Q: What does vdW-DF2 give for CoCp(CO)2 adsorbed on TiN(111), with a full layer of O in the places of the next N, and H on one O in three (coverage 1.08 per nm², intact) (remark: not checked against measurements; an idealized termination)?
A: The adsorption energy (negative if bound) is -0.80 eV.

Task: estimate the r2SCAN result for a Zn atom (bonded to 4 O; 3.65 Å from the defect) at an O vacancy (charge +2; the missing O was bonded to 1 In, 1 Ga and 1 Zn; nearest metals Zn at 2.0 Å, In at 2.3 Å, Ga at 2.9 Å, Zn at 3.2 Å and Ga at 3.3 Å) in amorphous InGaZnO4 of low density (4.75 g/cm³) (remark: such values missed their lab check; a learned potential made the glass).
Answer: quadrupole coupling C_Q of ⁶⁷Zn 41.7 MHz and field-gradient asymmetry η 0.68

Q: What does r2SCAN + defect scattering theory give for Nb vacancy in NbSi2 [P6222] (remark: not checked against measurements)?
A: The residual resistivity in the dilute limit (averaged over directions) is 75.2 μΩ cm per at.%, the residual resistivity in the dilute limit (along a) is 94.6 μΩ cm per at.% and the residual resistivity in the dilute limit (along c) is 36.3 μΩ cm per at.%.

Q: What does LC-ωPBE-D3(BJ)/SMD//B3LYP-D4 with no outer waters give for the aqueous conversion of [Pb(NH2OH)(H2O)5]²⁺ (distorted pentagonal pyramidal, singlet, ligand bound by 1 O on N, protonated at amine N) to [Pb(NH2OH)(H2O)5]²⁺ (pentagonal pyramidal, singlet, ligand bound by 1 amine N, protonated at O on N) (ligand, in any protonation state: hydroxylamine) (remark: not checked against measurements)?
A: The standard Gibbs energy change at 25 °C is 6.6 kJ/mol.

Q: What does r2SCAN give for an O atom (bonded to 2 In and 2 Zn; 3.66 Å from the defect) at interstitial H (charge +1; as a hydroxyl; nearest metals In at 2.5 Å, Zn at 2.5 Å, In at 2.7 Å, In at 2.7 Å and Zn at 2.7 Å) in amorphous In-Ga-Zn oxide (In:Ga:Zn = 1:1:2) (remark: such values missed their lab check; a learned potential made the glass)?
A: The quadrupole coupling C_Q of ¹⁷O is 2.35 MHz and the field-gradient asymmetry η is 0.63.

Q: What does harmonic transition-state theory on rev-vdW-DF2 give for the reaction Al(C2H5)3* + TiCpCl3* → Al(C2H5)3Cl* + TiCpCl2* on Al-terminated γ-TiAl(110) (remark: this method missed its lab check on barriers; only an estimate, as no saddle converged)?
A: The log10 of the forward rate constant in s⁻¹ (200 °C, per site at unit coverages) is 7.4, the log10 of the forward rate constant in s⁻¹ (300 °C, per site at unit coverages) is 8.0, the log10 of the forward rate constant in s⁻¹ (400 °C, per site at unit coverages) is 8.4 and the log10 of the backward rate constant in s⁻¹ (300 °C, per site at unit coverages) is 0.8.

Q: What does transition-state theory with Eckart tunneling on ωB97M-V//ωB97X-D3(BJ) give for the gas-phase reaction SiCl3(CH2CH2CH3) + HOSiH2OSiH2OH → SiCl2(CH2CH2CH3)(OSiH2OSiH2OH) + HCl (path: proton relay through the neighboring OH; second reactant: a molecular model of a pair of neighbouring silanols; surface modeled: silica) (remark: not checked against measurements; the direct proton transfer may be lower; part of the path wasn't followed, so the barrier may be higher)?
A: The log10 of the reaction probability per collision (100 °C, high-pressure limit) is -16.6, the log10 of the reaction probability per collision (200 °C, high-pressure limit) is -14.9, the log10 of the reaction probability per collision (300 °C, high-pressure limit) is -13.7 and the log10 of the reaction probability per collision (400 °C, high-pressure limit) is -12.8.

Task: estimate the r2SCAN+rVV10//rev-vdW-DF2 result for the reaction Ru(C2H4)* → Ru* + C2H4* on Ru(0001) (remark: this method puts whole depositions too far uphill).
Answer: reaction energy (each species adsorbed separately) 0.00 eV

Task: estimate the HISS result for rhodium in an interstitial position in 4H-SiC (net spin 2 μB at charge +1 and 1 μB at charge 0, in a metastable form at charge 0) (remark: the spin is unsure; such values missed their lab check).
Answer: relaxation energy (charge +1, from the geometry of charge 0) 1.06 eV and relaxation energy (charge 0, from the geometry of charge +1) 1.27 eV

Q: What does rev-vdW-DF2 give for the band of the Si-Si stretch of SiH2 bonded to Cl and Si (mixed with the motion of the slab's own bonds; one mode per cell) at the reacting site after the step SiH2Cl2(g) → SiH2Cl* + Cl* (at the two atoms of one dimer (bare Si and bare Si)) on (001) face of silicon (2×1 structure, rest of the surface covered with H) (2.4 nm² cell) (remark: not checked against measurements; the product may have lower forms)?
A: The infrared intensity (per cell, field normal to the surface) is 1.3 km/mol.

Task: estimate the a collision-limit estimate on r2SCAN-D4//PBE0-D3(BJ) result for the gas-phase reaction Fe(C6H6)(chd) → Fe(C6H6) + chd (chd: 1,3-cyclohexadiene) (remark: not checked against measurements; the functionals disagree widely).
Answer: log10 of an upper bound on the high-pressure rate constant in s⁻¹ (200 °C) -9.6, log10 of an upper bound on the high-pressure rate constant in s⁻¹ (300 °C) -4.4 and log10 of an upper bound on the high-pressure rate constant in s⁻¹ (400 °C) -0.8

Task: estimate the scalar-relativistic ωB97M-V result for an isolated neutral La–Pt atom pair (lowest electronic state found, classical scattering by the repulsive part of the potential, by centre-of-mass energy) (remark: not checked against measurements).
Answer: momentum-transfer cross section (at 100 eV) 5.48 Å², momentum-transfer cross section (at 300 eV) 3.76 Å², momentum-transfer cross section (at 1000 eV) 2.26 Å² and momentum-transfer cross section (at 3000 eV) 1.28 Å²